Formula & Symmetry & System & Method & Remark & Result \\
\hline
α-cristobalite SiO2(101) surface with 4.9 single silanol groups per nm² & - & those unreacted O-H bonds that were held in place (1 per cell) around the step O-SiMe3* + WF6 → O-WF5* + SiMe3F (earlier: SiMe3(NMe2) binds at O-H and loses NMe2 as HNMe2), 1.6 nm² cell & finite-field PBEsol & not checked against measurements; each bond is taken as a local mode & sum of the infrared intensities of their stretching vibrations before the step, for light polarized along the surface normal 2 km/mol \\
Ni2 Si1 & Pnma, orthorhombic & added Sn atom, having taken the site of one Si, which it pushed off & r2SCAN meta-GGA & - & Sn Bader charge 0.59 e; local magnetic moment on Sn 0 μ_B; defect relaxation volume 27.8 Å³; closest Sn-Ni contact 2.43 Å; closest Sn-Si contact 2.79 Å \\
clean m-HfO2(001) & - & O atom (bonded to C, and to Hf of the surface) of intact adsorbed CO2, coverage 0.95 per nm² & HSE06 ΔSCF on r²SCAN+rVV10 geometries & not checked against measurements; the surface is metastable, as it has a lower form & O 1s binding energy minus that of O bonded to C in gaseous CO2 -3.36 eV \\
Al-doped ferroelectric ZrO2 (Pca21, 12.5% cation substitution, 3.12% of O sites vacant for charge compensation) with dopants filling adjacent (001) cation planes one after another & - & stress-free, Zr28Al4O62 cell, uniform polarization reversal with oxygen crossing the cation planes, through Pbcm & DFT-LDA & the same calculation in r2SCAN+rVV10 missed its lab check; the polar phase is strongly distorted; real films switch at far lower fields & intrinsic coercive field from the maximum slope of the switching path, forward 13.5 MV/cm; intrinsic coercive field from the maximum slope of the switching path, backward 13.5 MV/cm \\
clean amorphous Al2O3 surface & - & C atom (bonded to 3 H and Si; one of 3 alike) of intact adsorbed SiMe3Cl, coverage 0.90 per nm² & r²SCAN+rVV10 & one small patch, and a learned potential made the glass; at best metastable, as a reacted form is lower & C–H bond length 1.09 Å; C–Si bond length 1.85 Å; vertical offset Δz from the highest non-H atom of the pre-adsorption surface 2.8 Å \\
AlN(10-10) passivated by one OH on each outermost Al and one H on each outermost N, after replacing 6.5 OH per nm² by Br & - & 0.93 nm² cell & r²SCAN+rVV10 & the starting surface has a lower form & mean Bader charge before modification of surface Al bonded to 1 Br of the added atoms 2.52 e; final-state mean Bader charge of surface aluminum bonded to 1 added Br 2.47 e; pre-modification average Al–N back-bond distance (bonds that remain unbroken) at surface Al sites that bind 1 added Br 1.893 Å; final mean length of surviving Al–N back bonds at surface Al coordinated by 1 added Br 1.892 Å \\
indium gallium oxide (amorphous, 1 In per 2 Ga) & - & O atom (bonded to 1 In and 2 Ga; 3.85 Å from the defect) at an O vacancy (charge +2; the missing O was bonded to 1 In and 2 Ga; nearest metals Ga at 1.7 Å, Ga at 2.0 Å, In at 2.5 Å, Ga at 3.0 Å and Ga at 3.0 Å) & HSE06 on r²SCAN geometries & such values missed their lab check; a learned potential made the glass & oxygen-17 quadrupolar coupling C_Q 5.63 MHz \\
W & Pm-3n, cubic & A15 structure, in shear on (001) along [010], other stresses relaxed & r2SCAN meta-GGA & - & bond length d of the most stretched W–W pair at a shear strain of 38.5% 3.345 Å \\
Pt(111) clean surface & - & reaction H2O → OH* + H* (dissociative adsorption), 1.07 nm² cell & transition-state theory on rev-vdW-DF2//r²SCAN+rVV10 & r2SCAN+rVV10 missed its lab check on barriers; its electronic state is in doubt & log10(k/s⁻¹) from the adsorbed state at 300 °C 5.0; log10(k/s⁻¹) from the adsorbed state at 400 °C 6.0 \\
wurtzite-structure Al0.67Sc0.33N containing 8.33 at.% zinc and 8.33 at.% hafnium relative to total cations & - & stress-free, one quasi-random Al24Sc16Hf4Zn4N48 cell, uniform polarization reversal through the layered hexagonal structure & DFT (PBEsol) & not checked against measurements & polarisation switching barrier 20.8 meV per formula unit; end-point energy difference of the switching path (final minus initial) at fixed dopant arrangement 5.7 meV per formula unit; spontaneous polarization Ps (half the switched charge along c) 88.5 μC cm⁻² \\
HBr/SrO-terminated tetragonal SrTiO3(001) (clean) & - & coverage 0.83 per nm², intact & RPBE-D3//r²SCAN+rVV10 & not checked against measurements; the real surface's reconstruction is left out; at best metastable, as a reacted form is lower in r2SCAN+rVV10 & Ead (negative values indicate attraction to the surface) -0.38 eV \\
surface reaction CH3OH_ads → CH2OH_ads + H_ads on Mo(110) with 7.1 × 10¹⁴ cm⁻² of preadsorbed CO & - & 1.12 nm² cell & rev-vdW-DF2 & - & C–H distance in the transition state, breaking bond 1.57 Å; rigid-slab imaginary frequency at the first-order saddle point, given as a positive number 905 1/cm; net Bader charge of the adsorbate at the transition state -0.23 e; ZPE(TS) − ZPE(reactant state) -0.16 eV \\
polar orthorhombic (Pca21) HfO2 with Ba on 6.25% of the cation sites and W on 6.25% of the cation sites & - & stress-free, one quasi-random Hf28Ba2W2O64 cell, lowest unconstrained path found for polarization reversal in 32 formula units & r²SCAN+rVV10 & not checked against measurements; the path passes a structure below both polar states; the saddle is unconfirmed & polarisation switching barrier 9.0 meV per formula unit \\
amorphous In-Ga-Zn oxide (In:Ga:Zn = 1:1:4) & - & O atom (bonded to 2 In and 2 Zn; 3.75 Å from the defect) at an O vacancy (charge 0; the missing O was bonded to 4 Zn; nearest metals Zn at 1.6 Å, Zn at 1.9 Å, Zn at 1.9 Å, Zn at 3.0 Å and In at 3.6 Å) & LAK on r²SCAN geometries & such values missed their lab check; a learned potential made the glass & oxygen-17 quadrupolar coupling C_Q -3.65 MHz \\
an O vacancy with added H near the interface of Al2O3 on As-terminated In0.5Ga0.5As(001) & - & 5.2 Å into the amorphous Al2O3 from interface 1, the upper As-terminated (001) face of In0.5Ga0.5As against Al2O3 & r2SCAN meta-GGA & one site in one model; one charge is only metastable; the passivant doesn't stay bonded at the defect; includes a wider rearrangement of the stack; the same calculation in HSE06 missed its lab check & thermodynamic charge transition level ε(+3/+1) referenced to the In0.5Ga0.5As valence band maximum -0.75 eV \\
Al(C2H5)(acac)* → Al(C2H5)* + acac* over the Al-terminated NiAl(100) slab & - & acac: acetylacetonate & optB88-vdW//rev-vdW-DF2 & the same calculation in rev-vdW-DF2 missed its lab check; the saddle has no imaginary mode on a rigid slab & activation barrier relative to the adsorbed reactant 1.00 eV \\
amorphous multicomponent oxide with In, Ga and Zn cations in a mole ratio of 2:1:3 & - & In atom (bonded to 5 O; to 6 O without the defect; 2.56 Å from the defect) at an O vacancy (charge 0; the missing O was bonded to 2 In and 1 Zn; nearest metals In at 2.0 Å, Zn at 2.3 Å, In at 2.6 Å, Zn at 2.6 Å and In at 3.0 Å) & LAK on r²SCAN geometries & such values missed their lab check, which had only other elements; a learned potential made the glass; it may ionize in a larger cell & quadrupole coupling constant C_Q of ¹¹⁵In 266 MHz \\
amorphous Ga-Zn oxide (Ga:Zn = 1:1) & - & Zn atom (bonded to 4 O; to 5 O without the defect; 2.70 Å from the defect) at an O vacancy (charge +2; the missing O was bonded to 1 Ga and 3 Zn; nearest metals Ga at 2.2 Å, Zn at 2.7 Å, Zn at 2.8 Å, Zn at 2.8 Å and Zn at 3.1 Å) & r2SCAN meta-GGA & such values missed their lab check; a learned potential made the glass; includes a lasting rearrangement of the glass & ⁶⁷Zn quadrupole coupling C_Q (eQV_zz/h) -16.8 MHz; asymmetry parameter of the nuclear quadrupole interaction 0.44 \\
the gas-phase dissociative ionization e⁻ + Ru(MeCp)(NH2) → Ru(NH2)⁺ + MeCp + 2 e⁻ & - & - & CCSD(T)//ωB97X-D3(BJ) & not checked against measurements; a large triples correction & 0 K thermochemical limit for the reaction 12.19 eV \\
reaction of H2O2 with Cd(OH)(TeH)(H2O)2 in water to give H2O and Cd(OH)(OTeH)(H2O)2 & - & undissociated molecules at 1 mol/L in pure water, no explicit solvent & PBE0-D3(BJ)/SMD//B3LYP-D4 & checked against only a few measurements & Gibbs free energy of reaction at 25 °C -140.8 kJ/mol \\
Rh(C2H4)2(acac) adsorbed on Rh(111) precovered with 7.6 CO per nm² & - & 1.57 nm² cell, acac: acetylacetonate & optB88-vdW//rev-vdW-DF2 & the same calculation in rev-vdW-DF2 missed its lab check on clean surfaces & adsorption energy, with more negative values meaning stronger binding -1.86 eV \\
4H-SiC & - & vanadium substituting for Si next to a C-on-Si antisite, in its lowest form at each charge & r2SCAN meta-GGA & not checked against measurements & lowest principal elastic dipole moment at charge +1 and EF = Ev (positive sign: defect expands the lattice) -13.2 eV; intermediate principal component of the defect elastic dipole in charge state +1, Fermi energy at the valence-band maximum, positive for a defect that expands the host -9.8 eV; highest elastic dipole principal value for the defect with charge +1, Fermi level at the top of the valence band (expansion positive) -9.3 eV \\
a single Au adatom on monolayer h-BN under 3% of biaxial tension & - & - & rev-vdW-DF2 & the same calculation in r2SCAN+rVV10 missed its lab check on metal adatoms & adatom adsorption energy, E_ads = E(slab+atom) − E(slab) − E(atom) -0.429 eV \\
O substituting for N at the Σ3 (112)[1-10] symmetric tilt grain boundary in rock-salt TiN & - & substituting for N 1.2 Å from the boundary plane, one solute atom per 0.88 nm² & r2SCAN meta-GGA & not checked against measurements & bulk-to-segregation-site energy difference for the solute, substitutional in bulk TiN as reference (negative = exothermic segregation) -0.72 eV \\